Simulation summary

We ran mBJ on Sc2SiGeO7 (P21) and found that its calculated band-gap energy is 5.80 eV.